- 1.5% biaxially compressed SiO2/Si(001), Si atom (bonded to 4 O at 1.61 to 1.62 Å; bonded to the added O; 4.7 Å into the amorphous SiO2 from the interface) at interstitial O (charge -1; spin moment 1 μB; 4.1 Å into the amorphous SiO2 from the interface) in a stack: HSE06 ΔSCF (remark: atoms' shifts narrowly missed their lab check; one small model of the interface; the mean of any spin-split line; includes a wider rearrangement of the stack; atoms move off their sites; a lower structure may be missing; the frozen core made Si's shifts 12% too large in test molecules; not converged with the cell's size) EB(Si 2p, with defect) − EB(Si 2p, same atom without defect) -0.42 eV